DFT results

intergranular diffusion of Ge in fcc Au along the (321)[-111] symmetric tilt CSL boundary (Σ7) was studied in PBEsol (remark: the same calculation in r2SCAN missed its lab check; may depend on the cell's width), where its migration activation energy Em of interstitial(cy) Ge parallel to [-111] equals 0.63 eV and its migration activation energy Em of interstitial(cy) Ge parallel to [1-45] equals 0.82 eV.